DFT results

WMo2N3 (P-3m1) (+0.8% isotropic strain within the (0001) plane) was studied in PET-MAD-S 1.6 (machine-learned potential), where its volume equals 10.1 Å³/atom.
Ga3P2As (P-4m2) ([100] axis strained uniaxially by +2.25%) was studied in DFT-PBEsol, where its volume equals 21.2 Å³/atom.
CoAgCu (P3m1) was studied in EAM (force field) (remark: not the ground state), where its volume equals 13.7 Å³/atom.
Within PET-OMat-S (machine-learned potential), Fe3Co10Pd (P3m1) is found to have a volume of 11.3 Å³/atom.
Within DFT-PBEsol, Ca2MnZnO6 (P4/mmm) is found to have a volume of 10.8 Å³/atom.
Within DFT-PBEsol, V2WNb2C5 (R-3m) (-1% isotropic strain within the (0001) plane) is found to have a volume of 9.9 Å³/atom.
TaVN2 (P4/mmm) was studied in DFT-PBEsol, where its volume equals 9.7 Å³/atom.
SrPbTi2O6 (I4mm) ([100] axis strained uniaxially by -1.5%) was studied in DFT-PBE, where its volume equals 13.5 Å³/atom.